| crystal | space group | system | method | result |
|---|---|---|---|---|
| Nd2MnO4 | Fmmm | on the lattice of Nd2CoO4 | r²SCAN | magnetic moment per atom 0.00 μ_B/atom |
| tetragonal FNiO4Sr3 | I4/mcm | - | r²SCAN | maximum spin magnetic moment on a single atom 1.870 μB |